Simulation summary

crystal & space group & theory & bulk modulus B0 [GPa] \\
\hline
ScHfAu4 & P4/mmm & PET-MAD-S 1.6 (machine-learned potential) & 131 \\
W3Al & Pm-3n & r²SCAN & 270 \\
Al2CS & I-42d & GGA-PBEsol & 117 \\
V4AuGa & Cmmm & GGA-PBEsol & 186 \\
Rh2AgSn & Fm-3m & HSE & 184 \\
In3GaTeSeS2 & Pm & PET-MAD-S 1.6 (machine-learned potential) & 24 \\
CaPt3Cu2 & P6/mmm & HSE & 145 \\
Sn2Bi2STe4 & P-3m1 & DFT-LDA & 43 \\